Calculations on Sr12Si3GeO4 [Pm, No. 6] (uniaxial ε_[001] = +3%, ε_⊥ = 0) with HSE06 yield a calculated band gap of 0.99 eV.